Computed values

formula; symmetry; lab value; functional; remark; formation energy [eV/atom]
Cd2SeTe3Zn2; #156; -; DFT-PBEsol; -; -0.4
GaInScY; #99; -; DFT (r2SCAN); -; -0.6
Cl4K2Se; #139; -; SevenNet-l3i5 (machine-learned potential); -; -1.3
HfMgO3; #161; -; DFT (r2SCAN); -; -3.5
AgBiF4; #141; -; WC; doubtful: it includes the strain energy of another functional's geometry; -1.9
Cu2Ge; #225; -; PET-MAD-S 1.6 (machine-learned potential); -; 0.2
IrW; #123; -; PET-OMAD-S (machine-learned potential); -; -0.3
NbGa; Cmcm; -; r2SCAN-L; -; -0.4
NiInSn; Ima2; -; hybrid DFT (HSE06); -; -0.2
IrSi; P4/nmm; IrSi (Pnma): formation enthalpy -133.89 kJ/mol, or -0.69383 eV/atom; DFT (LDA); -; -0.5
AsHKNa; #156; -; MACE-MPA-0 (machine-learned potential); -; -0.4
Hf2S2Se4Sn; #156; -; optB86b-vdW; -; -1.1
BiInO8V2; #119; -; r2SCAN+D3(BJ)-ATM; -; -2.2
NbS2Se2W; #187; -; MS-PBEl; doubtful: it includes the strain energy of another functional's geometry; -0.7
BeTe2Zn; #26; -; rev-vdW-DF2; doubtful: it includes the strain energy of another functional's geometry; -0.4
Al4CoIrNi2; #47; -; hybrid DFT (HSE06); -; -0.7
InNaSTe; #9; -; PET-MAD-S 1.6+D3(BJ) (machine-learned potential); -; -0.9
SSe3Zn4; #47; -; PET-MAD-S 1.6 (machine-learned potential); -; -0.6
Cs3Rb5Te4; #6; -; SCAN; doubtful: it includes the strain energy of another functional's geometry; -1.2
Cd3S5Se3Zn5; #156; -; GAM; doubtful: it includes the strain energy of another functional's geometry; -0.5
BeCdSe2; #33; -; DFT (LDA); doubtful: it includes the strain energy of another functional's geometry; -0.6
AgCd2InO4; #121; -; r2SCAN+D4; -; -1.1
Au5InSb; #123; -; DFT-PBEsol; -; 0.0
ZnSe2C2O6F6; R-3; -; DFT (LDA); doubtful: it includes the strain energy of another functional's geometry; -1.3
MnIn2; P4/mmm; -; DFT-PBEsol; -; 0.1
Ba2AuAl2; R-3m; -; optB88-vdW; -; -0.5
PdMg5; P-62m; -; r2SCAN+D3(BJ)-ATM; -; -0.2
InScSe3; #11; -; DFT-PBEsol; -; -1.1
PdPtZn10; #12; -; hybrid DFT (HSE06); -; -0.3
BFTe; #38; -; rVV10; -; -0.9
Ge2ScZr3; #115; -; revTPSS; doubtful: it includes the strain energy of another functional's geometry; -0.7
AgF6KZr; #149; -; DFT (r2SCAN); -; -3.2